Computed values

When an N vacancy with added H near the interface of Al2O3 on GaN(0001) (1.5 Å into the GaN from interface 1, the Ga face, (0001), of GaN against Al2O3) is calculated with r2SCAN meta-GGA (remark: one site in one model; the defect moves or rebonds away from this site; includes a wider rearrangement of the stack; its depth differs with its charge; not checked against measurements), the binding energy (positive if bound) relative to a free H atom (Fermi level at the CBM of GaN) is 1.76 eV.
When an O atom (bonded to 2 In and 1 Zn at 1.97 to 2.11 Å) in In-Ga-Zn oxide (amorphous, 3:2:1 metal atomic ratio) (quenched structure 4, no defects) is calculated with LAK on r2SCAN geometries (remark: such values missed their lab check; a learned potential made the glass), the quadrupole coupling C_Q of ¹⁷O is 4.15 MHz.
We ran r2SCAN on r2SCAN+rVV10 geometries on a C atom (bonded to 3 H and Al) of intact adsorbed AlMeCl2 on surface-hydroxylated m-HfO2(-111) (2.3 OH_t and 2.3 OH_br per nm²) (adsorbate coverage of 0.76 per nm²) (remark: a bond of the surface opens) and found that its Bader charge of C (ground state) is -0.68 e, its Bader charge of C (with the core hole, counting its charge) is -1.35 e and its adsorbate's gain of Bader electrons with the core hole (which overstates the charge transfer) is 0.15.
We ran HSE06-D3(BJ)//r2SCAN+rVV10 on the reaction O-H* + InMe3 → O-InMe2* + CH4 (first ligand exchange) on α-cristobalite SiO2(101) with 2.4 OTMS and 2.4 OH per nm² (computational cell spanning 1.63 nm^2) (remark: not checked against measurements) and found that its adsorption energy before reaction (negative if bound) is -0.69 eV, its reaction energy (from the separated reactants to the separated products) is -1.13 eV, its reaction energy (from the separated reactants to the separated products, at the best site found) is -1.53 eV, its reaction energy (from the separated reactants to the adsorbed products, before desorption) is -1.36 eV and its desorption energy of the gaseous product is 0.23 eV.
When one Na atom on free-standing graphene with a single C vacancy, at 4% biaxial tension is calculated with r2SCAN+rVV10 (remark: this method missed its lab check), the binding energy (at its deepest site, against the free atom, positive if bound) is 2.34 eV, the energy relative to the free atom (at the transition state for passing through) is 1.59 eV, the energy relative to bulk Na (at its deepest site) is -1.21 eV, the energy relative to bulk Na (at the transition state for passing through) is 2.73 eV, the energy relative to an adatom on the pristine sheet (at its deepest site) is -1.02 eV and the energy relative to an adatom on the pristine sheet (at the transition state for passing through) is 2.91 eV.
When CH3CH(CH3)OH(ad) → CH3CH(CH3)O(ad) + H(ad) on Cp/Mo(110) (Cp precoverage 2.3 × 10¹⁴ cm⁻²) (periodic surface cell of 1.75 square nanometres) is calculated with rev-vdW-DF2 (remark: this method missed its lab check on clean surfaces' barriers), the activation barrier from the adsorbed reactant is 0.22 eV.
We ran r2SCAN meta-GGA on Zn at the Rh Σ3 (112)[1-10] symmetric tilt GB (fcc) (solute on the Rh site 0.5 Å away from the interface plane, boundary area of 0.71 nm² per solute atom) (remark: this method missed its lab check) and found that its segregation energy from a substitutional site in bulk Rh (negative if bound) is -0.08 eV.
When an N atom (in C4H12N2Zr; bonded to 2 C and Zr, and to Zr of the surface) of the adsorbed product of the step O-H* + O-Zr(NMe2)3* → (O)2Zr(NMe2)2* + HNMe2 (earlier: Zr(NMe2)4 binds at O-H and loses NMe2 as HNMe2) on ZrO2(-111) (monoclinic, hydroxylated, bridging OH at 4.5 nm⁻²) (adsorbate coverage of 0.75 per nm²) is calculated with r2SCAN on r2SCAN+rVV10 geometries (remark: the product may have lower forms), the Bader charge of N (ground state) is -1.30 e, the Bader charge of N (with the core hole, counting its charge) is -1.21 e and the adsorbate's gain of Bader electrons with the core hole (which overstates the charge transfer) is 0.26.
We ran PBEsol on HSE06 geometries on S incorporated on the O sublattice next to a vacant Zn site in O1 Zn1 (charge +1, spin 1/2, about C1 symmetry, nucleus: O with 1 S at 1.63 Å and 2 Zn at 2.09 to 2.14 Å, 1.63 Å from the atom with the most spin) and found that its isotropic ¹⁷O hyperfine coupling a is -5.33 MHz, its axial ¹⁷O hyperfine coupling b (A∥ = a + 2b) is -16.0 MHz, its quadrupole coupling eQVzz/h of ¹⁷O is -9.55 MHz and its net spin on the atom (in its Voronoi cell) is 0.092 electrons.
When a Si antisite on the N site next to a Si antisite on the N site in beta-Si3N4 (charge -1, spin 1/2, on the N site with 3 Si at a mean 1.73 Å and the N site with 3 Si at a mean 1.73 Å, about C1 symmetry, nucleus: Si with 4 Si at 2.17 to 2.25 Å, part of the defect, 3.31 Å from the atom with the most spin) is calculated with DD-PBE0 on HSE06 geometries (remark: this charge is never the stable one), the net spin on the atom (in its Voronoi cell) is 0.006 electrons.
When the gas-phase abstraction AlH(CH3)2 + F → Al(CH3)2 + HF is calculated with CCSD(T)//ωB97X-D3(BJ), the reaction enthalpy at 298 K is -208.5 kJ/mol.
We ran ωB97X-D3(BJ) on a ligand-exchange intermediate for CuI(g) + Al(C2H5)3(g) → Cu(C2H5)(g) + Al(C2H5)2I(g) (singlet, with both the reactant and the product bonds) and found that its Cu-I distance (bond that the reaction breaks) is 2.44 Å, its Cu-I Mayer bond order (bond that the reaction breaks) is 0.81, its Al-C distance (bond that the reaction breaks) is 2.25 Å, its Al-C Mayer bond order (bond that the reaction breaks) is 0.44, its Cu-C distance (bond that the reaction forms) is 2.02 Å and its Cu-C Mayer bond order (bond that the reaction forms) is 0.65.
We ran rev-vdW-DF2 on a 3-atom niobium nucleus on the surface of monolayer MoTe2 (best structure from the search, no reaction with the substrate) (remark: the same calculation in r2SCAN+rVV10 missed its lab check; rests on an intact structure that is metastable against reacting with the surface; the program warned about an electronic state) and found that its binding energy per atom against isolated adatoms (positive if bound) is 1.87 eV and its energy to detach one atom as an isolated adatom is 3.28 eV.
We ran PBEsol ΔSCF on r2SCAN+rVV10 geometries on a Cl atom (bonded to Al) of intact adsorbed AlCl3 on AlN(10-10) with coadsorbed NH2 and H, one on each first-layer Al and N atom, respectively (adsorbate coverage of 1.08 per nm²) (remark: not checked against measurements) and found that its core-level Cl 2p3/2 binding-energy shift (relative to Cl bonded to Al in gaseous AlCl3) is -4.22 eV.
When cleavage on the (001) plane of FePd (P4/mmm) (L10 structure, cut between atomic planes 1.86 Å apart, with Fe outermost on one side and Pd on the other) is calculated with r2SCAN on rescaled PBEsol geometries (remark: not checked against measurements), the relaxed work of separation (both faces together, in the 1×1 cell) is 4.12 J/m², the rigid work of separation (both faces together, unrelaxed) is 4.17 J/m² and the peak traction (in rigid separation, estimated at PBEsol's peak opening) is 27.3 GPa.
When the decomposition of HCHO* into HCO* and H* over Ru(0001) with MeCp preadsorbed at 1.9 × 10¹⁴ cm⁻² (periodic surface cell of 1.59 square nanometres) is calculated with RPBE//rev-vdW-DF2 (remark: not checked against measurements; an adsorbed state may be short-lived), the reaction energy (each species adsorbed separately) is -0.50 eV.